DFT results

DFT (r2SCAN) predicts that Sc₈CP₃Se₃ in R-3m, rhombohedral has a C11 of 166 GPa, a C12 of 41.9 GPa, a C13 of 49.9 GPa, a C33 of 142 GPa, a C44 of 65.8 GPa and a C14 of -14.8 GPa.

r2SCAN+U predicts that Ba3CoRu2O9 in P-3m1 has a C11 of 264 GPa, a C12 of 98.0 GPa, a C13 of 85.9 GPa, a C33 of 274 GPa, a C44 of 68.5 GPa and a C14 of 16.8 GPa.

DFT (r2SCAN) predicts that Sr5Mg4Ga in P4/mmm has a C11 of 35.1 GPa, a C12 of 15.3 GPa, a C13 of 18.3 GPa, a C33 of 30.9 GPa, a C44 of 24.3 GPa and a C66 of 19.7 GPa.

DFT (r2SCAN) gives IrZnB in P21/m a C44 of 83.2 GPa, a C55 of 118 GPa, a C66 of 91.4 GPa, a C15 of -19.9 GPa, a C25 of -7.3 GPa and a C35 of 8.9 GPa.

r2SCAN+rVV10 predicts that HfS₂ in R-3m, rhombohedral has a C11 of 151 GPa, a C12 of 29.1 GPa, a C13 of 8.8 GPa, a C33 of 34.9 GPa, a C44 of 6.2 GPa and a C14 of -0.1 GPa.

r2SCAN+U predicts that NiV3O8 in P1 has a C44 of 58.4 GPa, a C55 of 52.8 GPa, a C66 of 57.5 GPa, a C14 of -0.8 GPa, a C15 of 1.8 GPa and a C16 of 3.2 GPa.

DFT (r2SCAN) gives CaMg₃Ag₂ in P6/mmm, hexagonal a C11 of 68.2 GPa, a C12 of 25.1 GPa, a C13 of 37.5 GPa, a C33 of 89.4 GPa and a C44 of 30.6 GPa.

r2SCAN+U predicts that Y₂Co(SO₄)₂(TeO₃)₂ in P-1, triclinic has a C11 of 122 GPa, a C12 of 45.2 GPa, a C13 of 10.1 GPa, a C22 of 87.3 GPa, a C23 of 6.3 GPa and a C33 of 55.2 GPa.

DFT (r2SCAN) gives Ti5CuSb2 in I4/mcm a C11 of 236 GPa, a C12 of 81.6 GPa, a C13 of 66.9 GPa, a C33 of 204 GPa, a C44 of 41.4 GPa and a C66 of 85.1 GPa.

DFT (r2SCAN) gives Y2CuAl in Fm-3m a C11 of 104 GPa, a C12 of 52.6 GPa and a C44 of 44.3 GPa.

DFT (r2SCAN) predicts that Ba₂InGe₃ in Cm, monoclinic has a C44 of 22.0 GPa, a C55 of 23.6 GPa, a C66 of 44.5 GPa, a C15 of -0.7 GPa, a C25 of -1.4 GPa and a C35 of -7.6 GPa.

DFT (r2SCAN) predicts that CaCoIn₄ in Pmma, orthorhombic has a C11 of 113 GPa, a C12 of 37.6 GPa, a C13 of 32.9 GPa, a C22 of 89.6 GPa, a C23 of 38.2 GPa and a C33 of 95.4 GPa.

r2SCAN+rVV10 predicts that SrCa₂SnTe₄ in P2/m, monoclinic has a C11 of 71.7 GPa, a C12 of 20.8 GPa, a C13 of 31.0 GPa, a C22 of 72.3 GPa, a C23 of 29.6 GPa and a C33 of 64.2 GPa.

DFT (r2SCAN) gives HfTiRh₂Bi₂ in Pm, monoclinic a C46 of -0.3 GPa.

r2SCAN+rVV10 gives beta-SeO2 in Pmc21 a C44 of 11.6 GPa, a C55 of 15.4 GPa and a C66 of 16.3 GPa.

r2SCAN+rVV10 predicts that Ga2Te5 in Cc has a C11 of 68.8 GPa, a C12 of 16.2 GPa, a C13 of 10.2 GPa, a C22 of 32.4 GPa, a C23 of 8.5 GPa and a C33 of 28.4 GPa.

DFT (r2SCAN) predicts that Ba3Pd2Ge4 in C2/m has a C46 of 0.3 GPa.

DFT (r2SCAN) gives Sr2IrSi2 in C2/m a C44 of 50.4 GPa, a C55 of 36.9 GPa, a C66 of 36.1 GPa, a C15 of -5.6 GPa, a C25 of 7.2 GPa and a C35 of 2.4 GPa.

DFT (r2SCAN) predicts that AgCu₃F₇ in P-1, triclinic has a C44 of 28.2 GPa, a C55 of 21.2 GPa, a C66 of 24.1 GPa, a C14 of -5.3 GPa, a C15 of -2.4 GPa and a C16 of -29.5 GPa.

DFT (r2SCAN) predicts that SrMgPd2In4 in Amm2 has a C11 of 96.1 GPa, a C12 of 63.6 GPa, a C13 of 46.4 GPa, a C22 of 104 GPa, a C23 of 41.9 GPa and a C33 of 102 GPa.

DFT (r2SCAN) predicts that SrIr₃Si₂ in P6/mmm, hexagonal has a C11 of 314 GPa, a C12 of 80.7 GPa, a C13 of 149 GPa, a C33 of 351 GPa and a C44 of 107 GPa.

r2SCAN+U predicts that Cr2Ti2O7 in C2/m has a C46 of 9.4 GPa.

DFT (r2SCAN) predicts that Sc₂InSe in R-3m, rhombohedral has a C11 of 121 GPa, a C12 of 34.6 GPa, a C13 of 61.3 GPa, a C33 of 118 GPa, a C44 of 57.0 GPa and a C14 of 27.4 GPa.

r2SCAN+rVV10 gives InGeF₃ in P2₁/m, monoclinic a C11 of 30.6 GPa, a C12 of 16.3 GPa, a C13 of 6.4 GPa, a C22 of 34.4 GPa, a C23 of 4.5 GPa and a C33 of 27.1 GPa.